{"formula": "amorphous SiO2 with 4.1 Si-CH3 per nm²", "case": "etch step (*O)3Si(CH3) + HF(g) → (*O)2SiF(CH3) + *OH (HF breaking the Si-O back bond), at the Si that starts bonded to O at 1.62, O at 1.64, O at 1.67 and C at 1.85 Å, whose 1.62 Å bond breaks, 1.45 nm² cell", "xc": "r²SCAN+rVV10", "remark": "one patch of a glass that a learned potential made; one site of one small amorphous model", "theoretical gap of the thin slab with its surface states (before the step) [eV]": 6.14, "theoretical gap of the thin slab with its surface states (at the transition state) [eV]": 6.35}
{"formula": "Si(100)-(2×1), with one F on each dimer atom", "case": "etch step (*Si)2(*SiF)Si• + FNO(g) → (*Si)2(*SiF)SiF + NO(g) (the dangling bond taking F from FNO), 1.18 nm² cell", "xc": "HSE06-D3(BJ)//r²SCAN+rVV10", "remark": "its k-points omit Γ, so the gap may be too wide", "theoretical gap of the thin slab with its surface states (before the step) [eV]": 1.44, "highest occupied level of the slab (before the step, relative to vacuum) [eV]": -6.73, "lowest unoccupied level of the slab (before the step, relative to vacuum) [eV]": -5.29}
{"formula": "a-Si3N4 (NH2 areal density = 4.3 nm⁻², NH areal density = 4.3 nm⁻²)", "case": "etch step (*N)3Si(NH2) + HF(g) → (*N)3SiF + NH3(g) (HF replacing NH2), at the silicon atom originally bound to nitrogen at 1.72, 1.75, 1.77 and 1.77 Å, with the 1.72 Å bond being cleaved, 1.16 nm² slab model", "xc": "HSE06-D3(BJ)//r²SCAN+rVV10", "remark": "its edge-sharing tetrahedra may be unusually reactive; one patch of a glass that a learned potential made; one site of one small amorphous model; the surface is metastable, as it has a lower form", "theoretical gap of the thin slab with its surface states (after the step, with any gaseous product gone) [eV]": 4.51, "highest occupied level of the slab (after the step, with any gaseous product gone, relative to vacuum) [eV]": -5.37, "lowest unoccupied level of the slab (after the step, with any gaseous product gone, relative to vacuum) [eV]": -0.85}